{"compound": "YScRu", "space_group": "I4mm", "method": "r²SCAN", "avg. Bader charge (Y) [e]": 1.24, "avg. Bader charge (Sc) [e]": 1.20, "avg. Bader charge (Ru) [e]": -2.44}
{"compound": "FrAg4Cl7", "space_group": "Immm, no. 71", "method": "HSE06", "maximum magnitude of the atomic-sphere moment μ(Ag) [μB]": 0.19}
{"compound": "HfCuP2", "space_group": "P4/nmm, no. 129", "method": "r²SCAN", "plasma energy [eV]": 5.02, "rms electron group velocity at EF [×10⁵ m/s]": 6.90, "ρ·λ [×10⁻¹⁶ Ω m²]": 14.5, "lowest plasma frequency ωp [eV]": 2.89, "ωp,max [eV]": 5.80, "resistivity × MFP along the best axis [×10⁻¹⁶ Ω m²]": 11.0}
{"compound": "Hf3Zr3MnBi2", "space_group": "P-62m", "method": "r²SCAN", "d ln M/d ln V": 1.48, "bulk modulus of elasticity [GPa]": 102}
{"compound": "Ti8C4N", "space_group": "R-3m, no. 166", "method": "r²SCAN", "bulk resistivity times mean free path along the axis where the product is largest [×10⁻¹⁶ Ω m²]": 42.1}
{"compound": "La2GeSe", "space_group": "P4/mmm, no. 123", "method": "r²SCAN+rVV10", "reflectance (λ = 450 nm) [%]": 30, "reflectance (λ = 550 nm) [%]": 31, "reflectance (λ = 633 nm) [%]": 32, "reflectance (λ = 650 nm) [%]": 33}
{"compound": "Zr5Pb3Sb", "space_group": "P63/mcm, no. 193", "method": "r²SCAN", "bulk resistivity times mean free path along the axis where the product is largest [×10⁻¹⁶ Ω m²]": 43.8}
{"compound": "Sr3PtGa3Ge2", "space_group": "P-62m, no. 189", "method": "r²SCAN", "wavelength at the reflectance minimum [nm]": 420, "reflectivity at the dip wavelength [%]": 44}
{"compound": "Nb5Mn4Fe", "space_group": "P4/mmm", "method": "r²SCAN", "interband imaginary permittivity ε″ at 3 eV": 28, "interband imaginary permittivity ε″ at 5 eV": 17}
{"compound": "CaNiP2", "space_group": "I-4m2, no. 119", "method": "r²SCAN", "reflectance (λ = 450 nm) [%]": 32, "reflectance (λ = 550 nm) [%]": 28, "reflectance (λ = 633 nm) [%]": 42, "reflectance (λ = 650 nm) [%]": 45}
{"compound": "Bi2PdO4", "space_group": "P4/ncc, no. 130", "method": "r²SCAN + SOC", "SOC-induced valence-band spin splitting [meV]": 0.00, "linear spin-splitting coefficient for holes [eV Å]": 0.00, "SOC-induced conduction-band spin splitting [meV]": 0.00, "conduction band spin splitting parameter αc [eV Å]": 0.00}
{"compound": "MnVO3", "space_group": "Cmcm, no. 63", "method": "r²SCAN+U", "electron effective mass me* along the c direction [m₀]": 1.3, "electron effective mass along a [m₀]": 3.4, "me* along b [m₀]": 5.1}